Computed values

| crystal | space group | method | linear pressure coefficient of Eg [meV/GPa] | theoretical volume deformation potential of the band gap aV [eV] | theoretical aV (lowest direct gap) [eV] | inverse volume compressibility [GPa] | lab value |
|---|---|---|---|---|---|---|---|
| barium peroxide | Cmce | r2SCAN | 23.7 | -1.24 | -1.16 | 52.2 | BaO2 (I4/mmm): bulk modulus 105 GPa |